DFT results

SCAN+rVV10 gives VCrW (space group I4mm) a mean density of states in a window of roughly ±0.2 eV centred on E_F of 0.435 states/eV per atom and a Fermi velocity averaged over the Fermi surface of 6.441 10⁵ m/s.